ScIrCoGa (F-43m, No. 216); HSE06; compression modulus 187 GPa